DFT results

Crystal & Symmetry & System & Method & Remark & Result \\
\hline
orthorhombic Nb$_2$ZrMoO$_8$ & Pmm2, orthorhombic & -1.5% axial strain in the [010] direction & PBEsol & - & density of states N(E) averaged over approximately E$_F$ ± 0.4 eV 0.830 states/eV per atom; total energy per atom referenced to zero strain 2.224 meV/atom; axial stress under uniaxial loading (tensile positive) -4.289 GPa \\
hexagonal NbMoW$_2$S$_4$Se$_4$ & P-6m2, hexagonal & - & r2SCAN+rVV10 & - & density of states N(E) averaged over approximately E$_F$ ± 0.4 eV 0.221 states/eV per atom \\
trigonal Nb$_4$SSe$_7$ & P3m1, trigonal & ε$_{biax}$ = -1% in the (0001) plane & GFN1-xTB (tight binding) & - & density of states N(E) averaged over approximately E$_F$ ± 0.4 eV 1.054 states/eV per atom; total energy per atom referenced to zero strain 0.845 meV/atom; average in-plane normal stress (+ tensile, − compressive) -1.102 GPa \\
monoclinic TlTi$_5$Se$_8$ & C2/m, monoclinic & - & PBE & - & density of states N(E) averaged over approximately E$_F$ ± 0.4 eV 0.718 states/eV per atom \\
Nb2WMoS8 & P-6m2 & -0.5% uniaxial strain along [11-20] & rev-vdW-DF2 & doubtful & density of states N(E) averaged over approximately E$_F$ ± 0.4 eV 0.360 states/eV per atom \\
orthorhombic Fe$_2$PtPd$_3$Ni$_6$ & Pmm2, orthorhombic & - & LDA & - & density of states N(E) averaged over approximately E$_F$ ± 0.4 eV 1.146 states/eV per atom; spin polarization near E$_F$ -54.68 %; maximum local spin moment 3.029 Bohr magnetons \\
monoclinic SnGeSi$_4$As$_8$ & Pm, monoclinic & - & PBEsol+D3(BJ) & - & density of states N(E) averaged over approximately E$_F$ ± 0.4 eV 0.270 states/eV per atom \\
orthorhombic V$_3$WSi$_8$ & Immm, orthorhombic & - & r²SCAN & - & density of states N(E) averaged over approximately E$_F$ ± 0.4 eV 0.354 states/eV per atom \\
orthorhombic LiTiWO$_5$ & Amm2, orthorhombic & +1.5% axial strain in the [001] direction & PBEsol & doubtful & density of states N(E) averaged over approximately E$_F$ ± 0.4 eV 0.295 states/eV per atom \\
orthorhombic TaMo$_3$Se$_8$ & Imm2, orthorhombic & ε$_{biax}$ = -0.5% in the (010) plane & GFN1-xTB (tight binding) & - & density of states N(E) averaged over approximately E$_F$ ± 0.4 eV 0.308 states/eV per atom; total energy per atom referenced to zero strain 0.478 meV/atom; average in-plane normal stress (+ tensile, − compressive) -0.834 GPa \\
trigonal GeSi$_7$C$_7$Sn & P3m1, trigonal & -0.5% axial strain in the [0001] direction & r²SCAN & - & density of states N(E) averaged over approximately E$_F$ ± 0.4 eV 0.123 states/eV per atom \\
Tl2VCS & P-6m2 & spins alternating (10-10) planes & LDA & - & density of states N(E) averaged over approximately E$_F$ ± 0.4 eV 0.593 states/eV per atom; ΔE with respect to the FM-initialized state 1.94 meV per V atom \\
Ti4PtNi3Si4 & Pm & +1.2% biaxial strain in the (001) plane & r²SCAN & doubtful: the average over energy may be far from the value at the Fermi level itself, and can even change the other way & density of states N(E) averaged over approximately E$_F$ ± 0.4 eV 0.473 states/eV per atom \\
TaWMo2Si8 & Cmm2 & at 1.5 GPa & PBE & - & density of states N(E) averaged over approximately E$_F$ ± 0.4 eV 0.238 states/eV per atom \\
monoclinic Hf$_3$ScTi$_4$Si$_8$ & Pm, monoclinic & - & PBE & doubtful: the average over energy may be far from the value at the Fermi level itself, and can even change the other way & density of states N(E) averaged over approximately E$_F$ ± 0.4 eV 0.399 states/eV per atom \\
monoclinic HfTi$_3$N$_4$ & C2/m, monoclinic & ε$_{biax}$ = -1.2% in the (100) plane & PBE & - & density of states N(E) averaged over approximately E$_F$ ± 0.4 eV 0.403 states/eV per atom; total energy per atom referenced to zero strain 4.911 meV/atom; average in-plane normal stress (+ tensile, − compressive) -6.496 GPa \\
MnFe2CoNi8 & Pmm2 & +0.8% biaxial strain in the (010) plane & PBEsol & - & density of states N(E) averaged over approximately E$_F$ ± 0.4 eV 0.856 states/eV per atom; spin polarization near E$_F$ -38.90 %; maximum local spin moment 3.177 Bohr magnetons \\
LiLaVAs2 & Pmmm & spins ferromagnetic & r²SCAN & - & density of states N(E) averaged over approximately E$_F$ ± 0.4 eV 0.461 states/eV per atom; spin polarization near E$_F$ 20.86 %; maximum local spin moment 2.107 Bohr magnetons \\
MnHfSi & Cmcm & - & PBEsol & - & density of states N(E) averaged over approximately E$_F$ ± 0.4 eV 0.677 states/eV per atom; spin polarization near E$_F$ -4.27 %; maximum local spin moment 1.374 Bohr magnetons \\
orthorhombic WRu$_3$O$_8$ & Pmmm, orthorhombic & ε$_{biax}$ = +0.5% in the (001) plane & TPSS & - & density of states N(E) averaged over approximately E$_F$ ± 0.4 eV 0.720 states/eV per atom \\
Pd3Ni4 & R-3m & spins ferromagnetic & WC & - & density of states N(E) averaged over approximately E$_F$ ± 0.4 eV 1.463 states/eV per atom; spin polarization near E$_F$ -56.89 %; maximum local spin moment 0.797 Bohr magnetons \\
nickelskutterudite (NiAs$_3$) & - & - & PBEsol & - & density of states N(E) averaged over approximately E$_F$ ± 0.4 eV 0.479 states/eV per atom \\
antiperovskite Fe$_3$GaC & - & NM calculation & PBEsol & doubtful & density of states N(E) averaged over approximately E$_F$ ± 0.4 eV 1.236 states/eV per atom \\
ζ-FeZn$_{13}$ & - & shear strain of +4.5% between the [100] and [010] directions & WC & - & density of states N(E) averaged over approximately E$_F$ ± 0.4 eV 0.300 states/eV per atom \\